DFT results

We ran r²SCAN on Au₂MnAl (P4/mmm, tetragonal) and found that its net spin moment is 0.00 μB per atom. As measured, Au2MnAl (L2_1, Fm-3m) has a saturation moment per atom of 1.05 μB.
When Cs₂InW₃O₁₂ (R3̄m, rhombohedral) is calculated with r²SCAN, the net spin moment is 0.06 μB per atom.
We ran r2SCAN+U on Sc₂GaVO₆ (R3, rhombohedral) and found that its net spin moment is 0.00 μB per atom.
When Mn₂ScSe₃ (C2/m, monoclinic) is calculated with r²SCAN, the net spin moment is 0.00 μB per atom.
We ran r²SCAN on Sr₃EuIrO₆ (R3̄c, rhombohedral) and found that its net spin moment is 0.00 μB per atom.
When ordered Zr₀.₂₅Ti₀.₇₅Au (P4mm, tetragonal) is calculated with r²SCAN, the net spin moment is 0.00 μB per atom.
We ran r²SCAN on Mn₂Pd₅Ga (Pbam, orthorhombic) and found that its net spin moment is 1.17 μB per atom.
We ran r²SCAN on NbMn2Al5 (I4/mmm) and found that its net spin moment is 0.60 μB per atom.
When Rb₂Pa₂S₅ (Cmce, orthorhombic) is calculated with r2SCAN+rVV10, the net spin moment is 0.22 μB per atom.
When La4RuPd (C2/c) is calculated with r²SCAN, the net spin moment is 0.05 μB per atom.
When VNi₁₅In₄ (P4/mmm, tetragonal) is calculated with r²SCAN, the net spin moment is 0.13 μB per atom.
We ran r²SCAN on Ni14GaSb (P4/mmm) and found that its net spin moment is 0.49 μB per atom.